First-principles data

We ran r2SCAN+U on a randomly substituted solid solution of LaSc0.125V0.875O3 in #14 and found that its mean abs. μ_spin in V spheres is 1.49 μB.

We ran r2SCAN+rVV10 with HSE06 band edges on a Sb vacancy in CdAlSbTe in #160 (remark: further charges may be stable) and found that its (3+/+) level relative to the valence band maximum is 0.10 eV, its (3+/+) level's depth below the conduction band minimum is 1.68 eV, its (+/0) level relative to the valence band maximum is 0.50 eV, its (+/0) level's depth below the conduction band minimum is 1.27 eV, its (0/-) level relative to the valence band maximum is 0.65 eV and its (0/-) level's depth below the conduction band minimum is 1.12 eV.

When the (11-20) facet of Ba7Zr(BO3)6 in #148 (terminated by half a layer of Ba2O2, with Ba beneath) is calculated with DFT-r2SCAN, the surface energy γ is 0.73 J/m².

We ran DFT-r2SCAN on the (210) surface of TbN in Fm-3m (ending in TbN over TbN, from the bulk band edges) (remark: 4f levels left out) and found that its E_vac − E_CBM is 3.01 eV.

We ran DFT-HSE06 on a N–B defect pair (N_O–B_Si) in α-quartz SiO2 in #154 (remark: shallow levels aren't counted) and found that its minimum stable charge is -2 e.

We ran r2SCAN+rVV10 on the (112) facet of Ag2HgSiTe4 in #121 (Te-terminated, with Ag2HgSi beneath, from the bulk band edges) and found that its ionization potential is 5.71 eV.

We ran DFT-r2SCAN on the (001) facet of LaIrGe3 in #107 (terminated by half a layer of Ge, with 2 Ge beneath and, on the other side, terminated by half a layer of Ge, with La beneath) and found that its γ_avg is 1.55 J/m² and its mean direction-averaged surface stress (tensile positive) is 1.4 N/m.

We ran r2SCAN with HSE06 band edges on a La atom occupying a Ba lattice site in Ba3SrSb2O9 in #2 (Wyckoff site 2i, x = 0.01, y = 1.0, z = 0.25) and found that its number of unpaired electrons in the +1 charge state is 0.00, its number of unpaired electrons in the 0 charge state is 1 and its number of unpaired electrons in the -1 charge state is 0.00.

When a Sc–P defect pair (Sc_Ga–P_N) in α-GaN is calculated with DFT-r2SCAN, the metastable (4+/3+) level relative to the valence band maximum is -0.65 eV.

We ran PBE0 on an O atom occupying a N lattice site in wurtzite AlN in #186 and found that its (+/-) level relative to the valence band maximum is 5.52 eV.

We ran DFT-r2SCAN on interstitial Ag diffusion in HfO2 in #29 (polar orthorhombic, q=0, unpaired electrons: 1) and found that its migration energy (Em) parallel to [0 0 1] is 1.24 eV, its Em in the (0 1 0) plane (upper bound) is 1.59 eV and its upper bound on the 3D migration barrier is 2.00 eV.

We ran DFT-r2SCAN on ZrSiO4 in #141 and found that its first-neighbor distance r(Si–O) is 1.62 angstrom and its first-neighbor distance r(Zr–O) is 2.14 angstrom.

We ran DFT-r2SCAN on the (110) facet of ZnPdPt2O6 in #65 (terminated by half a layer of ZnPt, with 2 O beneath, from the bulk band edges) and found that its ionization potential is 5.20 eV.

We ran DD-RSH-CAM on a Li atom occupying a Mg lattice site in orthorhombic MgGeN2 in #33 (remark: further charges may be stable) and found that its (0/-) level relative to the valence band maximum is 1.50 eV and its (0/-) level's depth below the conduction band minimum is 3.35 eV.

When a Cu vacancy in sulvanite-type Cu3VSe4 (growth conditions giving the lowest defect formation energy) is calculated with r2SCAN with HSE06 band edges, the formation energy with the Fermi level at midgap is 0.12 eV.

When the (101) facet of Ba3As4 in #43 (terminated by 2 As, with 3 Ba beneath, from the bulk band edges) is calculated with DFT-HSE06, the ionization potential is 3.92 eV.

We ran DFT-HSE06 on a Mg antisite on the vanadium site in maricite-type AgMgVO4 and found that its (-/2-) level relative to the valence band maximum is 1.75 eV, its (-/2-) level's depth below the conduction band minimum is 2.07 eV, its (2-/3-) level relative to the valence band maximum is 2.46 eV and its (2-/3-) level's depth below the conduction band minimum is 1.36 eV.

We ran DFT-r2SCAN on the (101) facet of PrPS4 in #142 (terminated by 3 S, with 2 S beneath) (remark: 4f levels left out) and found that its occupied surface-state energy relative to the VBM is 0.10 eV and its directionally averaged tensile surface stress is -0.1 N/m.

We ran DFT-r2SCAN on the (10-10) facet of NiAs-type TiAs in #194 (As-terminated, with 2 Ti beneath) and found that its directionally averaged tensile surface stress is 0.9 N/m.

We ran DFT-r2SCAN on the (0001) facet of Ba4Ir2O9 in #164 (terminated by half a layer of Ba, with BaO3 beneath) and found that its Δz of surface Ba (positive away from the slab center) is -0.20 angstrom.

When the Sr–Zn antisite pair in Sr3ZnPtO6 in #167 (charge: 0) is calculated with DFT-r2SCAN, the total energy change on exchanging the positions of two nearby atoms is 2.26 eV.

We ran DFT-r2SCAN on the (112) facet of Ba2MgIn7 in #115 (terminated by 2 In, with Ba2MgIn3 beneath) and found that its directionally averaged tensile surface stress is 1.1 N/m.

When a N atom occupying an O lattice site in BaSn2O2(OH)2 in #11 (2e (0.79, 0.25, 0.71)) is calculated with r2SCAN+rVV10 with HSE06 band edges (remark: further charges may be stable), the (0/-) level relative to the valence band maximum is 0.83 eV and the (0/-) level's depth below the conduction band minimum is 1.82 eV.

When substitutional Ru in diamond-cubic Ge is calculated with r2SCAN with HSE06 band edges (remark: further charges may be stable), the (0/-) level relative to the valence band maximum is 0.54 eV and the (0/-) level's depth below the conduction band minimum is 0.23 eV.

We ran PBE0 on a Ti–B defect pair (Ti_Hf–B_Si) in HfSiO4 in #141 (remark: the host may rearrange around B_Si–Ti_Hf(+1)) and found that its (+/0) level relative to the valence band maximum is 1.12 eV.

When PuO2(SeO3) in #11 is calculated with r2SCAN+rVV10, the depth of the monolayer conduction band minimum below the vacuum level is 5.73 eV, the single-layer total magnetization is 2 μB per formula unit, the layer thickness between outermost atomic planes is 3.21 angstrom, the interlayer spacing in the crystal is 5.27 angstrom and the shortest interlayer contact is 2.85 angstrom.

When the (011) facet of Hf3C2N in #71 (terminated by half a layer of N, with Hf beneath) is calculated with DFT-r2SCAN, the surface energy γ is 2.75 J/m².

When the (0001) facet of SbS in #164 (S-terminated, with Sb, S, Sb, S and Sb beneath) is calculated with r2SCAN+rVV10, the cleavage energy per unit area is 18.5 meV/Å² and the directionally averaged tensile surface stress is 0.1 N/m.

We ran DFT-r2SCAN on the (001) facet of stannite Cu2MnSnS4 in #121 (terminated by half a layer of Cu, with 2 S beneath, from the bulk band edges) and found that its E_vac − E_CBM is 4.51 eV.

We ran DFT-r2SCAN on the (110) surface of Ca2Ta2O6F in Fd-3m (ending in half a plane of O over half a plane of CaTa, half a plane of O and CaTaO2F) and found that its Δz of surface O (positive away from the slab center) is -0.13 angstrom.

We ran r2SCAN with HSE06 band edges on an O vacancy in hexagonal perovskite BaNiO3 and found that its full width at half maximum of the emission band at 300 K for hole capture at charge 0 is 0.48 eV.

When a vanadium atom occupying a Ga lattice site in Ga2Si2O7 in #14 is calculated with r2SCAN with HSE06 band edges, the zero-phonon line for hole capture in charge state 0 is 2.95 eV, the dFC (hole capture, initial charge state 0) is 1.08 eV, the mean energy of the phonons coupled to hole capture by a centre of charge 0 is 95 meV, the lower bound to the Huang-Rhys S factor for hole capture at a centre in charge state 0 is 11.3, the classical activation energy for non-radiative capture of a hole by the defect with charge 0 is 0.82 eV and the PL band maximum ħω_max for radiative capture of a VBM hole in charge state 0 is 1.87 eV.